Ta3Ga2N(2 1 0) surface (P4_132, #213) was studied in PBEsol, where its specific surface energy equals 2.22 J m⁻².